DFT results

We ran hybrid DFT (HSE06) on a neutral potassium-on-silver antisite defect in orthorhombic KMgAgSe<sub>2</sub> (potassium magnesium silver selenide) in Cmme (30-atom cell, chemical potentials of the pure elements) (remark: doubtful: it includes the strain energy of another functional's geometry) and found that its E<sub>f</sub> is -0.83 eV.
We ran PBEsol+SOC on cobalt at the zinc position in Al<sub>2</sub>ZnO<sub>4</sub> spinel in Fd-3m (substitution level 1/4) and found that its M<sub>tot</sub> per cell is 2.999 μB, its max. atomic spin moment m<sub>s</sub> is 2.522 μB and its largest absolute orbital contribution to an atom's magnetic moment is 0.169 μB.
When the tetragonal intermetallic TiPt<sub>2</sub>Cu (1 1 0) surface in P4/mmm (4.6 Å thick) is calculated with DFT (LDA), the work function is 5.03 eV.
We ran DFT (r2SCAN) on a neutral Bi-on-La antisite in Rb2LaBiSe4 in P2/m (32-atom cell) and found that its mean radial displacement of the defect's first coordination shell (positive outward) is -0.042 angstrom and its max. displacement of host atoms is 0.043 angstrom.
When orthorhombic intermetallic PdSn<sub>5</sub> in Fmmm is calculated with DFT (LDA), the density of electronic states g(E) within roughly 0.4 eV on either side of the Fermi level is 0.424 states/eV per atom.
We ran DFT (PBEsol) on the (110) surface of NbMnFeAl in F-43m (10.4 Å film) and found that its density of electronic states g(E) within roughly 0.2 eV on either side of the Fermi level is 0.893 states/eV per atom, its near-E<sub>F</sub> spin polarization is -37.46 % and its max. atomic spin moment m<sub>s</sub> is 2.765 μB.
When the cubic intermetallic ScZrRuIr (1 1 0) surface in F-43m (4.5 Å thick) is calculated with r²SCAN+SOC, the work function is 3.99 eV.
When neutral lithium at an interstitial site in monoclinic Fr<sub>2</sub>GeAs<sub>2</sub> in C2/c (30-atom cell, chemical potentials of the pure elements) is calculated with PET-MAD-S 1.6 (machine-learned potential), the E<sub>f</sub> is 0.08 eV.
When the monoclinic BaH<sub>4</sub>O<sub>2</sub>Br<sub>2</sub> (0 0 1) surface in C2/c (3.8 Å thick) is calculated with r²SCAN-L, the calculated VBM–CBM gap is 4.63 eV.
When the (010) surface of IrSn4 in Ccce (11.5 Å film) is calculated with hybrid DFT (HSE06) (remark: doubtful: it includes the strain energy of another functional's geometry), the γ<sub>surf</sub> is 0.73 J/m².
When BaSrGa4O8 in P-31m is calculated with PBEsol+D3, the calculated widest DOS gap near the Fermi level E<sub>F</sub> is 2.727 eV and the calculated E<sub>LUMO</sub> − E<sub>HOMO</sub> is 2.727 eV.
We ran rev-vdW-DF2 on monoclinic Sn<sub>2</sub>CdZnS<sub>2</sub>Cl<sub>4</sub> in C2/m and found that its orientationally averaged effective hole mass (harmonic average) is 1.345 m_0 and its energy of mixing ΔE<sub>mix</sub> (reference states: CdSnSCl<sub>2</sub> and ZnSnSCl<sub>2</sub>, both in space group Cmcm) is -3.457 meV atom⁻¹.
We ran hybrid DFT (HSE06) on germanium at the boron position (site 1 of 2) in trigonal AlGaBP<sub>3</sub> in P3m1 (substitution level 1/6) and found that its calculated widest DOS gap near the Fermi level E<sub>F</sub> is 0.342 eV and its calculated E<sub>LUMO</sub> − E<sub>HOMO</sub> is 0.000 eV.
When a two-dimensional structure of monoclinic Hf<sub>4</sub>S<sub>5</sub>SeTe<sub>2</sub> in Pm (thickness 1 layer) is calculated with rev-vdW-DF2 (remark: doubtful), the work function is 5.06 eV.
We ran DFT (PBEsol) on vanadium at the manganese position in cubic intermetallic MnCu<sub>2</sub>Ga in Fm-3m (substitution level 1/8) and found that its density of electronic states g(E) within roughly 0.4 eV on either side of the Fermi level is 0.413 states/eV per atom, its near-E<sub>F</sub> spin polarization is 6.77 %, its M<sub>tot</sub> per cell is 26.51 μB and its max. atomic spin moment m<sub>s</sub> is 3.434 μB.
When the orthorhombic Cd<sub>3</sub>Se<sub>2</sub>Te (0 1 0) surface in Imm2 (19.8 Å thick) is calculated with hybrid DFT (HSE06), the ionization potential (IP) is 5.85 eV.
When germanium at the antimony position (site 3 of 3) in monoclinic AlGa<sub>2</sub>AsSb<sub>2</sub> in P2 (substitution level 1/8) is calculated with mBEEF (remark: doubtful: it includes the strain energy of another functional's geometry), the substitution energy is 0.77 eV.
When hydrogen at the oxygen position (6-fold site) in orthorhombic CsNaTiO<sub>3</sub> (cesium sodium titanium oxide) in Cmcm (substitution level 1/18) is calculated with DFT (LDA) (remark: doubtful: it includes the strain energy of another functional's geometry), the substitution energy is 5.77 eV.
We ran DFT (r2SCAN) on bismuth at the molybdenum position in hexagonal intermetallic MoAl<sub>5</sub> in P6<sub>3</sub>22 (substitution level 1/8) and found that its substitution energy is 5.25 eV.
We ran r²SCAN+SOC on Ta5W in Cmmm and found that its calculated VBM–CBM gap is 0.00 eV.
When monoclinic intermetallic Mn<sub>2</sub>Fe<sub>3</sub>Ni<sub>2</sub> in C2/m is calculated with DFT (PBEsol) (remark: not the ground state; doubtful), the formation energy per atom is 0.03 eV per atom.
When a neutral vacancy on the tin sublattice (site 3 of 5) in orthorhombic CdSn<sub>7</sub>O<sub>8</sub> (cadmium tin oxide) in Amm2 (32-atom cell, chemical potentials of the pure elements) is calculated with SCAN+rVV10 (remark: doubtful: it includes the strain energy of another functional's geometry), the E<sub>f</sub> is 2.20 eV.
We ran HSE12s on the (1 0 0) surface plane of orthorhombic In<sub>2</sub>Te (indium telluride) in Cmcm (4.3 Å thick) (remark: doubtful) and found that its density of electronic states g(E) within roughly 0.2 eV on either side of the Fermi level is 0.278 states/eV per atom.
When tantalum at the titanium position (site 2 of 2) in monoclinic AgCrTiS<sub>4</sub> (silver chromium titanium sulfide) in P2 (substitution level 1/4) is calculated with PBEsol+DMFT, the maximum long-time d-shell magnetic moment in the paramagnetic phase is 3.035 μB and the largest unscreened (instantaneous) d-shell local moment is 3.276 μB.
We ran PET-OMat-S (machine-learned potential) on tetragonal intermetallic LaTiIr<sub>2</sub>Ga in I-4m2 and found that its mean atomic volume is 19.6 Å^3/atom.
We ran hybrid DFT (HSE06) on the (10-10) surface of Hf3Au2CuAl3 in P-62m (11.6 Å film) (remark: doubtful: it includes the strain energy of another functional's geometry) and found that its γ<sub>surf</sub> is 2.05 J/m².
When Hf6FeSn2 in P-62m is calculated with DFT (LDA), the density of electronic states g(E) within roughly 0.4 eV on either side of the Fermi level is 0.908 states/eV per atom.
We ran DFT (PBEsol) on MgZnSe2 in Pna21 and found that its incompressibility is 55 GPa.
When palladium at the manganese position in Cu3Au-type Ni<sub>3</sub>Mn (substitution level 1/8) is calculated with DFT (r2SCAN) (remark: doubtful), the substitution energy is 1.42 eV.
When Sr substituting for La (13-fold site) in La6CoTe2 in P31m (1 in 18) is calculated with PET-OMat-S (machine-learned potential), the substitution energy is 0.32 eV.
When zirconium at the titanium position in hexagonal Hf<sub>5</sub>TiN<sub>6</sub> (hafnium titanium nitride) in P-6m2 (substitution level 1/4) is calculated with DFT (r2SCAN), the substitution energy is -0.41 eV.
We ran r²SCAN-L on a two-dimensional structure of rhombohedral SiTe in R-3m (3-layer slab) (remark: doubtful) and found that its work function is 3.84 eV.